PBEsol+D3(BJ) predicts that Cl substituting for S (site 4 of 4) in MgZn2S2Se in P3m1 (1 in 16) (remark: doubtful) has a M_tot per cell of 0.149 μB and a maximum local spin moment of 0.007 μB.

MS-B86bl predicts that S_F in Cs3TeO3F3 in R3 (1 in 9) has a M_tot per cell of 1 μB and a maximum local spin moment of 0.354 μB.